ωB97M-V/C-PCM//B3LYP-D4 with no outer waters run on the aqueous equilibrium [TaO(OH)4(H2O)]⁻ + C2H4O3 ⇌ [Ta(C2H2O3)(OH)4]⁻ + 2 H2O, ligand, in any protonation state: glycolate (remark: not checked against measurements, and ωB97M-V/SMD's mean absolute error on binding constants is 9.3 log units) finished: log10 of the equilibrium constant at 25 °C = 13.5
PBEsol on HSE06 geometries run on bixbyite In2O3 [Ia-3], Hf_In–F_i, charge +1, spin 1/2, on the In site with 6 O at a mean 2.19 Å, about C1 symmetry, nucleus: In with 6 O at 2.11 to 2.24 Å, 4.61 Å from the atom with the most spin (remark: a lower, rearranged state exists) finished: quadrupole coupling eQVzz/h of ¹¹⁵In = 102 MHz, net spin on the atom (in its Voronoi cell) = 0.002 electrons
r²SCAN+rVV10 run on (101) surface of α-cristobalite SiO2 with 4.9 Q³ silanols/nm², band of the Si-O stretch of O bonded to Ru and Si (one mode per cell) at the reacting site after the step O-Ru(C5H5)* + H2O → O-Ru(OH)* + CpH (earlier: RuCp2 binds at O-H and loses Cp as CpH), 1.6 nm² supercell (remark: not checked against measurements; the product may have lower forms) finished: infrared intensity (per cell, field normal to the surface) = 120 km/mol
GGA-PBEsol run on a 4-atom Sn cluster on θ-TaN(0001), with a full layer of NH in the places of the next N, unreacted with the surface (remark: the same calculation in r2SCAN+rVV10 missed its lab check; a lower flat form between the capping groups may have been missed; an idealized termination) finished: energy of the heaped or upright form less the flat-lying form = -0.07 eV
DD-PBE0 on HSE06 geometries run on monoclinic ZrO2 [P21/c], N on O's site next to interstitial F, charge -1, spin 1/2, on the O site with 3 Zr at a mean 2.09 Å, about C1 symmetry, nucleus: Zr with 6 O at 2.05 to 2.32 Å and 1 N at 2.18 Å, 2.18 Å from the atom with the most spin (remark: this charge is never the stable one) finished: quadrupole coupling eQVzz/h of ⁹¹Zr = -33.4 MHz, net spin on the atom (in its Voronoi cell) = -0.009 electrons
r²SCAN+rVV10 run on bare amorphous InGaZnO4, band of the Al-O stretch of O bonded to Al and Ga (mixed with the Ga-O stretch of O bonded to Al and Ga; one mode per cell) at the reacting site after the step AlMe2* → AlMe* + Me* (earlier: AlMe3 monomer dissociates at its bond to Me), 1.2 nm² cell (remark: such values missed their lab check in r2SCAN+rVV10; one small patch, and a learned potential made the glass; the product may have lower forms) finished: harmonic wavenumber = 947 cm-1
HSE06 on r²SCAN+rVV10 geometries run on Sr/Nb co-doped orthorhombic Pbcn HfO2 with 6.25% Sr and 12.5% Nb on the cation sites, relaxed lattice parameters and positions (zero stress), one Hf26Nb4Sr2O64 SQS, no configurational averaging (remark: not checked against measurements) finished: highest filled level relative to the polar Pca21 phase's (aligned at the anions) = -0.19 eV, lowest empty level relative to the polar Pca21 phase's (aligned at the anions) = -0.06 eV
r²SCAN run on amorphous mixed oxide of indium, gallium and zinc in the atomic proportions 3:1:1, O atom (neighbours Ga at 1.79 Å (which has 4 O), In at 2.06 Å (4 O), Zn at 2.08 Å (5 O); 3.28 Å from the defect) at an O vacancy holding one H (charge -1; as H on metal; the missing O was bonded to 3 In and 1 Ga; nearest metals Ga at 1.6 Å, In at 1.8 Å, In at 2.3 Å, In at 2.7 Å and In at 3.4 Å) (remark: such values missed their lab check; a learned potential made the glass; metals trap two of the electrons, and in HSE06 such forms are almost never as stable as charge +1) finished: quadrupole coupling C_Q of ¹⁷O = 5.01 MHz, field-gradient asymmetry η = 0.66
r²SCAN+rVV10 run on initially pristine MgO (100), with 11.4 O per nm² replaced by S, surface unit cell of 1.41 nm² (remark: a rebuilt layer, which a real surface needn't reach; the slab may be too thin) finished: mean Bader charge (added S bonded to 5 Mg, with at least one of those over 0.6 Å above it) = -1.70 e, mean S-Mg bond length (added S bonded to 5 Mg, with at least one of those over 0.6 Å above it) = 2.516 Å
r²SCAN+rVV10 run on GaEt3 adsorbed on bare Cu(100), coverage 0.99 per nm², intact (remark: partly dissociated, with a bond stretched by over 18%) finished: net Bader charge on the adsorbate = -0.22 e, work function change on adsorption = -0.59 eV
LDA run on cation–anion codoped Pca2₁ HfO2 (V on 12.5% of cation sites, N on 6.25% of anion sites), relaxed lattice parameters and positions (zero stress), one Hf28V4O60N4 SQS, no configurational averaging (remark: not checked against measurements) finished: Hill bulk modulus = 139 GPa, Hill shear modulus = 80 GPa
HSE run on beta-Si3N4 [P63/m], Ti_Si–H_i, μ_tot(q = +1) = 0 μB, μ_tot(q = 0) = 1 μB, q = 0 in a metastable atomic configuration finished: mass-weighted displacement ΔQ between the charge states (+1/0) = 1.11 amu^½ Å, largest displacement of an atom between the charge states (+1/0) = 0.11 Å
ωB97M-V//ωB97X-D3(BJ) run on gas-phase protolysis Ir(EtCp)(CO)2 + CH3OH → Ir(CH3O)(CO)2 + EtCpH, EtCpH: 1-ethylcyclopentadiene finished: Eckart tunneling factor at the highest transition state (100 °C) = 1, Eckart tunneling factor at the highest transition state (200 °C) = 1, Eckart tunneling factor at the highest transition state (300 °C) = 1, Eckart tunneling factor at the highest transition state (400 °C) = 1
PW6B95-D3(BJ)//ωB97X-D3(BJ) run on gas-phase Rh(hfac)(CO)2 + HI ⟶ RhI(CO)2 + Hhfac, Hhfac: hexafluoroacetylacetone (enol), hfac: hexafluoroacetylacetonate (remark: the same calculation in ωB97M-V missed its lab check on activation energies) finished: activation enthalpy at 298 K (from separated reactants, singlet path) = 59.5 kJ/mol
PBEsol on HSE06 geometries run on Al2O3 on the As-terminated (001) face of In0.5Ga0.5As, As dangling bond (backed by one Al, one Ga and one In) with added OH (charge 0; 0.6 Å into the In0.5Ga0.5As from the interface; nearest its centre are O at 0.6 Å, H at 1.1 Å and As at 1.5 Å) in a stack (remark: atoms' shifts narrowly missed their lab check; one small model of the interface; the alloy is an ordered stand-in) finished: initial-state Al 2p binding-energy shift caused by the defect (one atom 4.5 Å from the defect's centre) = 0.03 eV
r²SCAN molecular dynamics run on WSe2, W PKA, 2H, 6-fold Se-coordinated, 150 atoms at 0 K, r2SCAN+rVV10 cell, knock-on direction ~3° off [10-10], 65° off a bond direction, 1.5 Å miss distance to the W atom 2.9 Å downstream, E_PKA = 29.7 eV, one trajectory finished: distance of the struck atom from its site (at 1057.03 fs) = 2.65 Å